DFT results

With r2SCAN+rVV10, we obtain for the reaction Si-O + H2O → Si-OH + H-O of one molecule with one Si-O bond in amorphous SiO2 of ordinary density, built by bond switching (at one 1.6 Å bond picked as typical, with the attacked Si bonded to 4 O, and the leaving O to 2 Si at an angle of 156° to the bond) (remark: barely checked against measurements; the glass is a bond-switching model; probably about 0.2 eV too low, to judge by coupled cluster on molecules) a TS energy (relative to the isolated molecule and bare glass) of 1.53 eV and an activation energy Ea from the lowest-energy pre-reaction state at the bond of 2.08 eV.
With r2SCAN+rVV10, we obtain for the reaction Mo(cht)(CO)3 → Mo(cht)(CO)2* + CO (Mo(cht)(CO)3 = tricarbonyl(cycloheptatriene)molybdenum) at a full inhibitor layer of butanal (bound by butanal → C4H8O*; 0.9 per nm²) on amorphous Si3N4 with 4.3 NH2 and 4.3 NH per nm² (1.16 nm² cell) (remark: not checked against measurements; an unconfirmed saddle; its edge-sharing tetrahedra may be unusually reactive; one patch of a glass that a learned potential made; the slab has a lower form) an ETS − E(separated reactants) of 0.47 eV, an activation barrier from the adsorbed state of 1.40 eV and a transition-state destabilization by the inhibitor (positive if raised), inhibited minus uninhibited surface at their respective best sites of -0.10 eV.